Computed values

In-Zn-O in the amorphous phase (In:Zn at. ratio 2:1), O atom (bonded to 1 In and 2 Zn; 2.88 Å from the defect) at an O vacancy holding two H (charge 0; as two H on metals; the missing O was bonded to 4 In; nearest metals In at 2.1 Å, In at 2.3 Å, In at 2.4 Å, In at 2.8 Å and Zn at 3.7 Å) / LAK on r²SCAN geometries (remark: such values missed their lab check; a learned potential made the glass) / quadrupole coupling C_Q of ¹⁷O 4.31 MHz
intermediate of the gas-phase ligand exchange Pt(CH3)3Cp + Zn(C2H5)2 → Pt(C2H5)(CH3)2Cp + Zn(C2H5)(CH3), singlet state, after bond formation but before bond cleavage / ωB97X-D3(BJ) / Pt-C distance (bond that the reaction breaks) 2.27 Å / Pt-C Mayer bond order (bond that the reaction breaks) 0.55 / Zn-C distance (bond that the reaction breaks) 2.34 Å / Zn-C Mayer bond order (bond that the reaction breaks) 0.39 / Pt-C distance (bond that the reaction forms) 2.16 Å / Pt-C Mayer bond order (bond that the reaction forms) 0.45
SiF3 adsorbed on Si-terminated HfSi(210) (axes b < c < a) / RPBE//rev-vdW-DF2 (remark: the same calculation in rev-vdW-DF2 missed its lab check) / formation energy (against HF(g), SiH4(g) and H2(g)) -3.72 eV
wurtzite aluminum nitride, Ge<sub>Al</sub>–Li<sub>Al</sub> complex, charge 0, spin 1/2, about Cs symmetry, nucleus: N with 4 Al at 1.89 to 1.90 Å, 2.88 Å from the atom with the most spin / HSE / net p spin on the atom (in its PAW sphere) 0.032 electrons
adsorbate-free Ir(111) surface, ordered monolayer of the phosphonic acid C6H7O3P (R-PO(OH)2 → RPO3H* + ½ H2, R = phenyl), surface density 4.49 molecules per nm², 2 in each cell / rev-vdW-DF2 (remark: this kind of calculation missed its lab check; such changes were mostly too negative) / change in work function on coating -2.55 eV
wurtzite gallium(III) nitride, Mn<sub>Ga</sub>–Sc<sub>Ga</sub> complex, charge -1, spin 5/2, about Cs symmetry, nucleus: Sc with 4 N at 2.02 to 2.07 Å, part of the defect, 3.2 Å from the atom with the most spin / HSE (remark: not checked against measurements) / quadrupole coupling eQVzz/h of ⁴⁵Sc 8.06 MHz / field-gradient asymmetry η 0.27
MgZnO2 (Pmc21) with Ce on 6.25% of the Mg sites (1.3×10²¹ cm⁻³), ordered alloy, periodic array of neutral dopants, at the undoped r2SCAN lattice, no spin-orbit coupling / HSE06 on r²SCAN geometries (remark: this method missed its lab check) / calculated change in the band gap on doping (between the host-like band edges) -0.107 eV
amorphous Y2Si2O7, reaction Si-O + NH3 → Si-NH2 + H-O of one molecule with one Si-O bond, at one 1.67 Å bond picked as typical, with the attacked Si bonded to 4 O, and the leaving O to 2 Si at an angle of 123° to the bond / transition-state theory on r²SCAN+rVV10 (remark: not checked against measurements; a learned potential made the glass; other bonds change too; may be several orders of magnitude too high; the search is unsure in glasses with a metal; includes the molecule's move from another atom, where it may react more easily; rough, as the saddle's unstable mode wasn't resolved; no tunnelling or back reaction) / log10 of the rate constant in s⁻¹ (once the molecule is beside the bond, 25 °C) 3.6
substitutional yttrium on an copper site in a-Cu<sub>50</sub>Ta<sub>50</sub>, unweighted average over sites / RPBE on r²SCAN geometries (remark: not checked against measurements; a learned potential made the glass; only 1 site gave a value; sites were chosen for an easy hop of the host's atom) / barrier to hop into a neighbouring Cu vacancy 0.30 eV
surface-fluorinated monoclinic HfO<sub>2</sub>(001) bearing 7.6 bridging fluorine atoms per square nanometer, O atom (bonded to N, and to Hf of the surface) of intact adsorbed N2O, adsorption density 0.95 nm⁻² / PBEsol ΔSCF on r²SCAN+rVV10 geometries (remark: not checked against measurements; one of several forms of this termination; the surface is metastable, as it has a lower form) / core-level O 1s binding-energy shift (relative to O bonded to N in gaseous N2O) -0.37 eV
reaction Cu(hfac)(cod)* + O* → Cu(cyclo[CH2CH2CHCHCH2CHCHCH])(hfac)* + OH* on Cu(111), cod: 1,5-cyclooctadiene, hfac: hexafluoroacetylacetonate / harmonic transition-state theory on rev-vdW-DF2 (remark: this method missed its lab check on barriers) / log10 of the backward rate constant in s⁻¹ (300 °C, per site at unit coverages) 6.8
a-GeS<sub>2</sub>, reaction Ge-S + H2 → Ge-H + H-S of one molecule with one Ge-S bond, reactant geometry, molecule beside one Ge–S bond (2.33 Å) picked for low saddle-point energy, attacked Ge bound to 4 S, leaving S shared by 3 Ge, angles of 76° and 81° with this bond / r²SCAN+rVV10 (remark: a learned potential made the glass) / Bader charge of the attacked Ge 1.39 e / Bader charge of the leaving S -0.70 e / Bader charge of the molecule's attacking H -0.02 e / Bader charge of the transferred H 0.00 e